When the reaction CH₃CO* → CH₃C* + O* on Ru/Si-terminated CsCl-type RuSi(110) is calculated with optB88-vdW//rev-vdW-DF2 (remark: not checked against measurements), the reaction energy with each species adsorbed separately is -0.23 eV.
We ran optB88-vdW//rev-vdW-DF2 on CH₂CH(CH₂)O(a) → CH₂CH(CH)O(a) + H(a) on the Ir(211) facet (remark: not checked against measurements) and found that its reaction energy with each species adsorbed separately is -0.26 eV.
We ran r²SCAN+rVV10 on the reaction CH3* + H* → CH4(g) (recombinative desorption) at two top atoms that surface each other across a trough (Si-CH3 and Ge-H) on otherwise H-covered Si(110) (1.25 nm² cell) (remark: not checked against measurements) and found that its ΔE_rxn (to separated products) is 1.70 eV, its reaction energy (to the adsorbed products, before desorption) is 1.60 eV and its volatile by-product desorption energy is 0.10 eV.
When the reaction I2* → 2 I* on Al-terminated γ-TiAl(110) is calculated with RPBE//rev-vdW-DF2 (remark: not checked against measurements), the reaction energy with each species adsorbed separately is -1.48 eV.
When the reaction OH* → H* + O* on Ru(0001) precovered with 7.9 O per nm² (1.02 nm² cell) is calculated with RPBE//rev-vdW-DF2 (remark: not checked against measurements), the reaction energy with each species adsorbed separately is 0.13 eV.
We ran optB88-vdW//r²SCAN+rVV10 on the reaction PH3 → PH2* + H* (with the H going to the surface's N, opening one of the surface's Si-N bonds) on amorphous Si₃N₄ surface with 4.3 NH₂ nm⁻² and 4.3 NH nm⁻² (1.16 nm² periodic slab model) (remark: not checked against measurements; its edge-sharing tetrahedra may be unusually reactive; one patch of a glass that a learned potential made; the slab has a lower form) and found that its annealed-surface reaction energy, separated reactants to adsorbed products is -0.07 eV.
When the reaction SiH2* → SiH* + H* (decomposition of an adsorbed fragment; the group's H moves to a surface Ge atom that is bonded to its site) bridging neighbouring atoms of two dimers in one row (Ge and Ge) on clean Ge(001)-(2×1) apart from the reaction site (2.56 nm² simulation cell) is calculated with r²SCAN+rVV10 (remark: not checked against measurements), the reaction energy ΔE is 0.38 eV and the reaction energy to the product, at the best site found is -0.26 eV.
When CH₃C(C)O(a) → CH₃CO(a) + C(a) on the cobalt (0001) surface is calculated with RPBE//rev-vdW-DF2 (remark: not checked against measurements), the reaction energy with each species adsorbed separately is 0.59 eV.